monoclinic zirconium oxide (space group #14), complex of F in an interstitial position and Nb substituting for Zr, charge +1, spin 1/2, about C1 symmetry, nucleus: O with 1 F at 2.11 Å, 3 Zr at 2.20 to 2.25 Å and 1 O at 2.25 Å, with the most spin
functional: HSE06
remark: a lower, rearranged state exists
principal component of A(¹⁷O) with the smallest absolute value: 55.0 MHz
¹⁷O A-tensor eigenvalue of intermediate magnitude: 55.2 MHz
largest-magnitude principal value of the ¹⁷O hyperfine tensor: -297 MHz
core-polarisation term of the isotropic ¹⁷O HFCC: 101 MHz